1. tetragonal LaAl4 intermetallic in I4/mmm: RPBE volume 21.8 A^3/atom
2. cubic Li6CdCl8 (lithium cadmium chloride) in Fm-3m: MACE-MPA-0 (machine-learned potential) VRH shear modulus G 17.86 GPa, E_Hill 45.17 GPa, elastic stiffness c11 49.66 GPa, elastic stiffness c12 23.07 GPa, elastic stiffness c44 21.77 GPa, Voigt-Reuss-Hill Poisson ratio ν_VRH 0.264